BaLa2TiO6 in R32, at 2 GPa by DFT (PBE) (remark: doubtful) => shortest center-to-vertex distance in the Ba coordination polyhedron 2.481 Å, distance from barium to the furthest atom in its first coordination sphere 2.481 Å
monoclinic Al4BaGe4Zr in P2/m, #10 by DFT (PBE) => shortest center-to-vertex distance in the Ba coordination polyhedron 3.133 Å, distance from barium to the furthest atom in its first coordination sphere 3.675 Å